{"formula": "CdZn2Se3", "sg": "P6_3mc", "xc": "PET-OMat-S (machine-learned potential)", "bulk modulus B [GPa]": 50}
{"formula": "InGa2AsSb2", "sg": "Cm", "xc": "MACE-MPA-0+D3(BJ) (machine-learned potential)", "bulk modulus B [GPa]": 51}
{"formula": "LiScTaS4", "sg": "P2/m", "xc": "SevenNet-l3i5 (machine-learned potential)", "bulk modulus B [GPa]": 43}
{"formula": "B2NP", "sg": "R3m", "xc": "PBE", "bulk modulus B [GPa]": 213}
{"formula": "Cu2InGaO4", "sg": "P-3m1", "xc": "SevenNet-0+D3(BJ) (machine-learned potential)", "bulk modulus B [GPa]": 140}
{"formula": "HgZnSeTe", "sg": "R3m", "xc": "Stillinger-Weber (force field)", "bulk modulus B [GPa]": 53}
{"formula": "CaTiO3 (calcium titanium oxide)", "sg": "Pm-3m", "case": "fixed PbTiO3 cell", "xc": "LDA", "bulk modulus B [GPa]": 155, "observed": "CaTiO3 (perovskite, Pnma): bulk modulus 177 GPa (adiabatic aggregate value)"}
{"formula": "Al9PtNi2", "sg": "P4/mmm", "xc": "PET-OMat-S (machine-learned potential)", "bulk modulus B [GPa]": 118}